DFT results

Formula, Symmetry, Case, Functional, Remark, Formation enthalpy [eV]
Ga3PAs2, "Pm, no. 6", "neutral v_As (site 1 of 4), 24-atom cell, from the pure elements", r2SCAN, -, 3.48
Mg3MoN4, C2/m, "neutral Mg vacancy (site 2 of 2), 48-atom cell, from the pure elements", PBEsol, -, 6.08
Zr8C3N4, "C2/m, no. 12", "neutral N_i, 30-atom cell, from the pure elements", r2SCAN-L, doubtful: it includes the strain energy of another functional's geometry, -3.65
Ti3Cu4Ge2 (titanium copper germanide), "P31m, no. 157", "neutral Ge_Cu (12-fold site), 27-atom cell, from the pure elements", PET-MAD-S 1.6 (machine-learned potential), -, 0.37
Nb-Ni-Sn compound NbNiSn, "F-43m, no. 216", "neutral Nb_i, 24-atom cell, from the pure elements", PBEsol, -, 1.79
Pb2SeTe, "C2/m, no. 12", "neutral v_Se (site 1 of 2), 36-atom cell, from the pure elements", PBEsol, -, 2.23
In2GaAlN4 (indium gallium aluminum nitride), "P-42m, no. 111", "neutral Al_In, 32-atom cell, from the pure elements", TPSS, doubtful: it includes the strain energy of another functional's geometry, -3.22
KNa4I5 (potassium sodium iodide), "Immm, no. 71", "neutral K_Na (site 1 of 2), 30-atom cell, from the pure elements", vdW-DF-cx, doubtful: it includes the strain energy of another functional's geometry, -0.35
In3Ga5N8 (indium gallium nitride), "Cm, no. 8", "neutral v_N (site 4 of 6), 32-atom cell, from the pure elements", r2SCAN, -, 2.70
Mg2VO3 (magnesium vanadium oxide), "Immm, no. 71", "neutral Va_O (site 2 of 2), 48-atom cell, from the pure elements", r2SCAN, -, 6.45
Fe2Si3 (iron silicide), "P-3m1, no. 164", "neutral v_Si (11-fold site), 30-atom cell, Si-rich", PET-OMat-S (machine-learned potential), -, 2.55
Na2TlAs, P21/m, "neutral Na-on-Tl antisite, 32-atom cell, from the pure elements", MS0, doubtful: it includes the strain energy of another functional's geometry, -0.24